Simulation summary

Calculations on a free-standing (111) film of 6 cation layers cut from cubic (fluorite, Fm-3m) CeO2 (1×2 cell, bare, doped with 2 Y for Ce and 1 O vacancy per 102 Å² cell, dopants in the second cation layer) with r²SCAN+rVV10 (remark: not checked against measurements) yield an average effective coordination number of Y of 7.4, an avg. bond length (Y) of 2.345 Å, a mean QTAIM charge of Y of 2.25 e, a nearest-neighbor Y–Y distance of 3.80 Å, a smallest separation between yttrium and a vacant oxygen site of 2.49 Å and an avg. bond-vector change (far from dopants) of 0.00 Å.